Compound  Space group  System  Theory  Result
InAlBSb3  Cm, No. 8  -  PET-MAD-S 1.6 (machine-learned potential)  ΔH_f 0.07 eV per atom
LaIn2BiTe4  P2/m, No. 10  +3.6% biaxial strain in the (001) plane, other dimensions held  HISS  computed E_g^dir 1.169 eV; ΔE vs. the undeformed cell 20.93 meV atom⁻¹; average of the two in-plane principal stresses (tension taken as positive) 2.397 GPa